| Crystal | Symmetry | System | Theory | Remark | Result |
|---|---|---|---|---|---|
| CdI2-type ZrSe2 | - | v_{Se} defect | r2SCAN+rVV10 with HSE06 band edges | further charges may be stable | (+/2+) level relative to the valence band maximum 0.93 eV; (+/2+) level's depth below the conduction band minimum 0.03 eV; (0/+) level relative to the valence band maximum 0.96 eV; (0/+) level's depth below the conduction band minimum 0.01 eV |
| monoclinic Ga2O3 | - | Mg_{Ga}-Si_{Ga} pair | HSE06 hybrid DFT | shallow levels aren't counted | most positive stable charge state 1 e; minimum stable defect charge q 0 e |
| InAgS2 | #166 | v_{S} defect | HSE06 hybrid DFT | further charges may be stable | (+/2+) level relative to the valence band maximum 0.87 eV; (+/2+) level's depth below the conduction band minimum 0.04 eV; (0/+) level relative to the valence band maximum 0.90 eV; (0/+) level's depth below the conduction band minimum 0.01 eV |
| chalcopyrite-type SnZnSb2 | - | (001)-oriented surface, top layer half a plane of Sb, then ZnSn, from the bulk band edges | r2SCAN+rVV10 | - | ionization energy 4.6 eV |
| SnBaSi3O9 | #188 | P_{Si} defect | r2SCAN with HSE06 band edges | - | number of unpaired electrons in the +1 charge state 0.00; number of unpaired electrons in the 0 charge state 1; number of unpaired electrons in the -1 charge state 0.00 |
| BiPd3 | #51 | (100)-oriented surface, top layer BiPd3, then BiPd3 | r2SCAN meta-GGA | - | work function φ 4.5 eV |
| CuRhMg4 | #97 | (100)-oriented surface, top layer half a plane of RhCu, then 2 Mg | r2SCAN meta-GGA | - | surface energy per unit area 1.3 J/m² |
| rock-salt PbTe | Fm-3m | Li on Pb's site | r2SCAN+rVV10 with HSE06 band edges | - | (−/0) level relative to the valence band maximum 0.00 eV; (−/0) level's depth below the conduction band minimum 1.15 eV |